Simulation summary

Cr2CAs (No. 194) was studied in r2SCAN meta-GGA, where its permittivity at 633 nm (ε1) equals 4.1 and its permittivity at 633 nm (ε2) equals 28.
Ti5TaRu4 (No. 123) was studied in r2SCAN meta-GGA, where its permittivity at 633 nm (ε1) equals 17 and its permittivity at 633 nm (ε2) equals 33.